Calculated properties

crystal; space group; system; method; volume [Å³/atom]
CSi₃O₈; P3m1; -; LDA; 14.9
CuGaC; F4̄3m; -; r2SCAN; 11.1
Ga₃P₂As; C222₁; -; MACE-MPA-0 (machine-learned potential); 21.7
cubic Na₃Bi; -; at 2 GPa; PET-OMat-S (machine-learned potential); 26.2